Computed values

Q: What does r²SCAN give for an O atom (bonded to 1 Ga and 2 Zn; 3.39 Å from the defect) at interstitial H (charge +1; as a hydroxyl; nearest metals Ga at 2.4 Å, Ga at 2.5 Å, Zn at 2.7 Å, Ga at 3.0 Å and Ga at 3.1 Å) in amorphous form of InGaZnO$_4$ (remark: not checked against measurements; a learned potential made the glass; without the cell's charged background, about 0.2 eV higher per unit of positive charge; with the core hole its sign may differ)?
A: The initial-state contribution to the O 1s binding energy shift from the average over O atoms in the defect-free film is 0.38 eV and the initial-state O 1s core-level shift (CLS) from the same atom's binding energy in the pristine structure is 0.01 eV.